DFT results

Compound, Space group, Case, Method, Remark, Result
monoclinic Be2MgTe3, Cc, electrons in the conduction band, r²SCAN with spin–orbit coupling, -, highest power factor normalised by the relaxation time at 300 K 7.0 ×10¹⁰ W/(m K² s); highest power factor normalised by the relaxation time at 600 K 22 ×10¹⁰ W/(m K² s); highest power factor normalised by the relaxation time at 900 K 39 ×10¹⁰ W/(m K² s)
Cd2(SeO3)F2, Pnma, at 300 K, r²SCAN, -, phonon frequency below which 50% of the heat is carried for a grain size of 100 nm 40 cm-1; phonon frequency below which 90% of the heat is carried for a grain size of 100 nm 173 cm-1
trigonal ZnCaO2, P3_121, -, r²SCAN, signs depend on the cell's orientation, SHG coefficient d11 2.11 pm/V
AgScSe2, P-3m1, -, r²SCAN, -, centroid of the Ag-projected phonon DOS 58 cm-1; centroid of the Sc-projected phonon DOS 189 cm-1; centroid of the Se-projected phonon DOS 137 cm-1